Simulation summary

compound & space group & case & method & change in total relaxation volume on association of the two defects [Å³] & largest shift in position of any host atom [angstrom] & net Bader charge of tungsten [e] & minimum W-Mo distance [angstrom] & displacement of W from the ideal lattice site [angstrom] & net Bader charge of hydrogen [e] \\
\hline
cubic Mo & Im$\bar{3}$m, No. 229 & interstitial H paired with W substituting for Mo, 108-site supercell, 5.30 Å apart, sharing no host neighbours, H beside 4 Mo & r²SCAN & 0.0 & 0.07 & -0.17 & 2.72 & 0.00 & -0.53 \\